First-principles data

Task: estimate the ωB97M-V//r²SCAN+rVV10 result for the reaction O-H* + MoO2(acac)2 → O-MoO2(acac)* + Hacac (MoO2(acac)2 = bis(acetylacetonato)dioxomolybdenum) on β-Si3N4(0001) with 6.0 OH and 6.0 NH per nm² (1.50 nm² cell) (remark: not checked against measurements; the slab has a lower form).
Answer: reaction energy (from the separated reactants to the adsorbed products) -1.10 eV, reaction energy (from the separated reactants to the separated products) -0.38 eV and desorption energy of the gaseous product 0.72 eV

Task: estimate the r²SCAN on HSE06 geometries result for a substitutional yttrium impurity at the aluminum site (Y_Al) in α-Al₂O₃ (R3̄c) (charge +1, spin 1/2, about C1 symmetry, nucleus: Al with 6 O at 1.84 to 1.96 Å, 1.94 Å from the atom with the most spin).
Answer: quadrupole coupling eQVzz/h of ²⁷Al 3.07 MHz and net spin on the atom (in its Voronoi cell) -0.002 electrons

Task: estimate the r²SCAN with HSE06 band edges result for interstitial titanium (Tiᵢ) in 3C-SiC (F4̄3m) (with the pure elements as reservoirs) (remark: a lower state may be missing; an unsure finite-size correction; not checked against measurements).
Answer: formation energy with Fermi level in mid gap 5.50 eV and most stable charge with Fermi level in mid gap 3 e

Q: What does rev-vdW-DF2//r²SCAN+rVV10 give for the reaction MoCl5 → MoCl4* + Cl* at a full inhibitor layer of butanoic acid (bound by nPrCOOH → C4H7O* + O* + ½ H2; 3.9 per nm²) on bare Mo(110) (1.54 nm² cell) (remark: not checked against measurements; the inhibitors move aside, over an unknown barrier; the top may be a constrained point on the way into the layer)?
A: The transition-state energy (relative to the separated reactants) is -0.75 eV.

Q: What does harmonic transition-state theory on r²SCAN+rVV10//rev-vdW-DF2 give for the reaction Ni(iPr-dad)* → Ni(CH3CH(CH3)NCHCHNC(CH3)CH3)* + H* on Al/Ni-terminated NiAl(110) (iPr-dad: 1,4-diisopropyl-1,4-diazabutadiene) (remark: the same calculation in rev-vdW-DF2 missed its lab check on barriers)?
A: The log10 of the forward rate constant in s⁻¹ (200 °C) is 7.9, the log10 of the forward rate constant in s⁻¹ (300 °C) is 8.6, the log10 of the forward rate constant in s⁻¹ (400 °C) is 9.0 and the log10 of the backward rate constant in s⁻¹ (300 °C, per site at unit coverages) is 7.5.

Q: What does optB88-vdW//rev-vdW-DF2 give for the reaction Ti(N(CH3)2)2Cp(NH)* → Ti(N(CH3)2)Cp(NH)* + N(CH3)2* on N/Ti-terminated TiN(100) (remark: this method puts whole depositions too far uphill)?
A: The reaction energy (each species adsorbed separately) is -0.64 eV.

Q: What does RPBE ΔSCF on r²SCAN+rVV10 geometries give for a surface Rh atom (bonded to H and 9 Rh, and to P of the adsorbate; 0.1 Å above the adsorbate-free surface's top heavy atom; one of 2 alike) beside reacted PH3 (split into HP (on Rh) and 2 × H (on Rh)) on bare (111)-oriented rhodium surface (coverage 1.01 per nm²) (remark: its lab check passed, but had no case like this; other products may be lower)?
A: The core-level Rh 3d5/2 binding energy (from the Fermi level, calibrated to one measured line) is 307.15 eV and the core-level Rh 3d5/2 binding-energy shift (relative to the substrate's own line) is -0.07 eV.

Task: estimate the r2SCAN meta-GGA result for V_O with 2 added F near the a-HfO₂/a-InGaZn₄O₇ interface (0.9 Å into the amorphous InGaZn4O7 from interface 2) (remark: one site in one model; not checked against measurements).
Answer: passivation reaction energy (negative if exothermic) exchanging atoms with F2 molecules (Fermi level at mid-gap of amorphous InGaZn4O7) -7.88 eV and passivation reaction energy (negative if exothermic) from 2 HF, releasing H2 (Fermi level at mid-gap of amorphous InGaZn4O7) -2.24 eV

Q: What does HSE06 ΔSCF on r²SCAN geometries give for an O atom (neighbours Ga at 1.89 Å (which has 4 O), Zn at 1.99 Å (4 O), Ga at 1.99 Å (4 O), In at 2.29 Å (5 O); 2.43 Å from the defect) at interstitial H (charge -1; as H on metal; nearest metals Ga at 1.7 Å, In at 2.1 Å, In at 2.4 Å, Zn at 2.8 Å and In at 3.0 Å) in a-InGaZnO (In:Ga:Zn = 1:2:1) (remark: not checked against measurements; a learned potential made the glass; usually not the lowest form at this charge; includes a lasting rearrangement of the glass; without the cell's charged background, about 0.2 eV higher per unit of positive charge)?
A: The core-level O 1s binding-energy shift (relative to its element's mean in the defect-free film) is -0.33 eV.

Q: What does HSE06 on r²SCAN geometries give for an O atom (bonded to 2 In and 1 Ga; 2.86 Å from the defect) at an O vacancy (charge 0; the missing O was bonded to 2 In and 1 Ga; nearest metals In at 1.7 Å, Ga at 1.7 Å, In at 1.8 Å, Zn at 3.4 Å and In at 3.8 Å) in low-density amorphous InGaZnO₄ (4.75 g/cm³) (remark: such values missed their lab check; a learned potential made the glass)?
A: The quadrupole coupling C_Q of ¹⁷O is 5.62 MHz.

Q: What does r²SCAN ΔSCF on r²SCAN+rVV10 geometries give for a surface Ru atom (bonded to 6 Al and 4 Ru, and to O and C of the adsorbate; 0.1 Å above the adsorbate-free surface's top heavy atom; one of 2 alike) beside reacted tricarbonyl(2,3-dimethylbutadiene)ruthenium (split into C8H10O2Ru (on Al and Ru) and CO (on Ru)) on clean RuAl(110) (coverage 1.00 per nm²) (remark: its lab check passed, but had no case like this; its calibration, in a metal, may not carry over; other products may be lower)?
A: The core-level Ru 3d5/2 binding energy (from the Fermi level, calibrated to one measured line) is 278.87 eV.

Q: What does scalar-relativistic LDA give for a single gas-phase pair of neutral Ga and Te atoms (lowest electronic state found, head-on collision, by centre-of-mass energy) (remark: not checked against measurements)?
A: The distance of closest approach (at 1 eV) is 1.809 Å, the distance of closest approach (at 3 eV) is 1.738 Å, the distance of closest approach (at 10 eV) is 1.587 Å, the distance of closest approach (at 30 eV) is 1.377 Å, the distance of closest approach (at 100 eV) is 1.114 Å and the distance of closest approach (at 300 eV) is 0.886 Å.

Task: estimate the r²SCAN with HSE06 band edges result for interstitial Cr in HfZrO4 (Cmmm) (remark: a lower state may be missing; less sure for a partly filled d or f shell; an unsure finite-size correction; the host's gap may be too narrow).
Answer: transition level above valence band (+4/+3) 0.97 eV and transition level below conduction band (+4/+3) 4.33 eV

Q: What does a collision-limit estimate on ωB97M-V//PBE0-D3(BJ) give for the gas-phase reaction AlMe2(NCO) → AlMe2 + NCO (remark: not checked against measurements)?
A: The log10 of an upper bound on the high-pressure rate constant in s⁻¹ (200 °C) is -40.8, the log10 of an upper bound on the high-pressure rate constant in s⁻¹ (300 °C) is -30.5 and the log10 of an upper bound on the high-pressure rate constant in s⁻¹ (400 °C) is -23.2.

Task: estimate the r²SCAN+rVV10 result for a shorted capacitor of polar (Pca21) HfO2 (001) between O-ended IrO2(100) electrodes (8 cation planes thick, rutile IrO2 strained to fit the film, abrupt single-domain model, polarization counted from cubic fluorite, at the interface that the polarization points toward) (remark: not checked against measurements; the electrode is strained by up to 5.1%; the film became distorted at an interface; the film reconstructed here).
Answer: areal density of contacts from the film's O to the electrode's Ir 7.6 per nm², shortest length of contacts from the film's O to the electrode's Ir 1.90 Å, mean length of contacts from the film's O to the electrode's Ir 2.02 Å, areal density of contacts from the film's Hf to the electrode's O 11.5 per nm², shortest length of contacts from the film's Hf to the electrode's O 2.03 Å and mean length of contacts from the film's Hf to the electrode's O 2.17 Å

Q: What does transition-state theory on r²SCAN+rVV10 give for the reaction O-H* + SiCl4 → O-SiCl3* + HCl on methylated a-SiO₂ slab modeling SiOCH, bearing 2.8 Si-CH₃ groups and 1.4 OH groups per nm² (1.45 nm² cell, gas at 10 Pa) (remark: this method missed its lab check on sticking probabilities; one patch of a glass that a learned potential made; the slab may have a lower form)?
A: The Arrhenius activation energy of the reaction from the adsorbed state (250 °C) is 0.96 eV, the log10 of the prefactor of the reaction from the adsorbed state in s⁻¹ (250 °C) is 11.3, the log10 of the rate constant of the reaction from the adsorbed state in s⁻¹ (250 °C) is 2.1, the log10 of the reverse rate constant in s⁻¹ (250 °C) is -2.3 and the log10 of the reaction probability per collision (250 °C) is -10.2.

Task: estimate the PBEsol on rescaled r²SCAN geometries result for interstitial sulfur (Sᵢ) in RuSi (Pm3̄m) (under 1 bar each of H2S and H2, if no compound forms) (remark: not checked against measurements; the small cell strains the interstitial, raising its energy).
Answer: log10 of the solubility in S atoms per host atom (100 °C) -89.5, log10 of the solubility in S atoms per host atom (400 °C) -50.5 and log10 of the solubility in S atoms per host atom (800 °C) -32.4

Q: What does rev-vdW-DF2 give for Al(CH₃)₃Cl(ads) → Al(CH₃)₂Cl(ads) + CH₃(ads) on Co(0001) (remark: a reactant or product has no intact minimum)?
A: The Al-C distance in the transition state (breaking bond) is 2.69 Å, the magnitude of the transition state's imaginary frequency (rigid slab) is 7 cm-1, the net Bader charge on the adsorbate in the transition state is -0.19 e and the zero-point correction to the forward barrier is 0.03 eV.

Q: What does rev-vdW-DF2//r²SCAN+rVV10 give for the reaction NH3(g) → NH2* + H* (dissociative adsorption) at facing atoms of two dimer rows (bare Si and bare Si) on clean Si(001)-2×1 (2.36 nm² cell) (remark: not checked against measurements)?
A: The adsorption energy before reaction (negative if bound) is -1.50 eV.

Task: estimate the HSE06 hybrid DFT result for oxygen vacancy in amorphous In–Ga–Zn–O (In:Ga:Zn = 4:2:3) (168-atom sample no. 5, Fermi level at the conduction band minimum, against ½O2) (remark: a learned potential made the glass; not checked against measurements).
Answer: formation energy at the most stable site (charge +2) 1.91 eV and formation energy at the most stable site (charge 0) 2.46 eV

Task: estimate the rev-vdW-DF2//r²SCAN+rVV10 result for the reaction OH* + aniline → NHPh* + H2O (surface group's replacement) on hydroxylated m-ZrO₂(1̄11) (4.5 bridging OH nm⁻²) (1.33 nm² cell) (remark: not checked against measurements).
Answer: adsorption energy before reaction (negative if bound) -1.25 eV

Q: What does optB88-vdW//rev-vdW-DF2 give for SiH₂CH₃_ads → SiHCH₃_ads + H_ads on silicon-terminated TaSi₂(101̄2) (remark: not checked against measurements; the surface itself rearranges)?
A: The reaction energy (each species adsorbed separately) is -0.42 eV.

Task: estimate the PBEsol on r²SCAN geometries result for Pd on Ta's site in amorphous Ta50Si20N30 (mean over sites) (remark: not checked against measurements; a learned potential made the glass).
Answer: substitution energy (against bulk Pd and bulk Ta) 1.11 eV

Task: estimate the r²SCAN+rVV10 result for a-SiO_x with x = 1.5 (simulation cell: Si₄₄O₆₆) (over 5 cells of 110 atoms) (remark: the glass is a bond-switching model).
Answer: theoretical median gap at Γ with tail states 3.02 eV